Simulation summary

PdCu8 (I4/mmm), +2.4% uniaxial strain along [001]
functional: LDA
remark: doubtful: the k-mesh, or the interpolation on it, may be too coarse
DOS near E_F (about ±0.2 eV): 0.276 states/eV per atom

Nb4MoSi3C8 (P3m1, no. 156)
functional: r2SCAN
V/N: 12.6 Å^3/atom

Nb2InSn3 (Fdd2, no. 43)
functional: PET-MAD-S 1.6 (machine-learned potential)
ΔH_f: -0.08 eV/atom

ZnIn2SnN4 (Pm, no. 6)
functional: HSE06
effective mass of electrons: 0.08 m0

LaCuIn (P6_3/mmc, no. 194)
functional: PET-MAD-S 1.6 (machine-learned potential)
bulk elastic modulus: 65 GPa

CaCd2P2 (P-3m1, no. 164), -2% biaxial strain in the (0001) plane
functional: PBEsol
elastic strain energy: 8.912 meV atom⁻¹
mean biaxial stress (tension positive): -3.202 GPa

Pb6SnO8 (Fm-3m, no. 225)
functional: SevenNet-0 (machine-learned potential)
G_Hill: 33.93 GPa
Hill-averaged Young's modulus: 89.52 GPa
elastic constant C11: 138.8 GPa
elastic constant C12: 54.34 GPa
elastic constant C44: 29.30 GPa
VRH Poisson's ratio: 0.319

TiSi3C4 (Amm2)
functional: LDA
remark: doubtful
harmonic average of the effective mass of holes over crystal directions: 1.994 m0

BeCdSeTe (P-4m2, no. 115)
functional: PBEsol
V/N: 24.8 Å^3/atom

CaReF6 (R-3m, no. 166)
functional: SevenNet-0 (machine-learned potential)
remark: without LO-TO splitting
ω_max(Γ): 630 cm^-1

Ti3Au5 (P4/mmm)
functional: PBEsol
V/N: 16.5 Å^3/atom

ScBN2 (P-6m2, no. 187), on the lattice of AlBN2
functional: r2SCAN+rVV10
average nearest-neighbor distance: 1.736 angstrom
average Sc-site bond length (3 nearest neighbors): 1.821 angstrom

ordered Mg0.2Hg0.8S (P3m1, no. 156), P3m1 order with 10% unlike pairs
functional: HSE06
calculated lowest direct band-gap energy E_dir: 0.726 eV
relative energy taking the P3m1 atomic ordering with 20% unlike-species pairs as zero: -0.722 meV atom⁻¹

CdHg2Zn2Se5 (R3m, no. 160)
functional: PET-OMat-S (machine-learned potential)
ΔH_f: -0.46 eV/atom

NaAl2S3I (Cm, no. 8), on the lattice of AgAl2S3I
functional: LDA
effective mass of electrons: 0.35 m0

C17H15NS4 (P1, no. 1)
functional: DSH
calculated band gap: 2.55 eV

V2Au3 (I4/mmm)
functional: r2SCAN
V/N: 15.7 Å^3/atom

Ti2Pd2GaSb (Ama2, no. 40)
functional: PET-OMat-S (machine-learned potential)
G_Hill: 51.08 GPa
Hill-averaged Young's modulus: 134.9 GPa
frequency of the highest optical mode at Γ in the computed cell: 277.2 cm^-1
energy per atom referenced to the I-42d atomic arrangement: -0.590 meV atom⁻¹
VRH Poisson's ratio: 0.321
longitudinal sound speed in the polycrystalline material: 5.141 km s⁻¹

TiTaCo6 (Fm-3m)
functional: PET-OMat-S (machine-learned potential)
ΔH_f: -0.25 eV/atom

In3Ga3N2As4 (P3m1, no. 156)
functional: PET-MAD-S 1.6 (machine-learned potential)
G_Hill: 39.39 GPa
Hill-averaged Young's modulus: 101.1 GPa
elastic constant C11: 133.7 GPa
elastic constant C12: 49.25 GPa
elastic constant C13: 44.78 GPa
elastic constant C33: 154.0 GPa

Hf2Nb2B3 (C2/m), -1% biaxial strain in the (001) plane
functional: optPBE-vdW
calculated band gap: 0.00 eV

V2Os (P-3m1, no. 164)
functional: PBEsol
calculated band gap: 0.00 eV

LiVSe2 (R3m), -0.75% biaxial strain in the (0001) plane
functional: PBEsol
effective mass of electrons: 0.85 m0

Sc4FePd (P4/mmm, no. 123)
functional: LDA
DOS near E_F (about ±0.2 eV): 0.916 states/eV per atom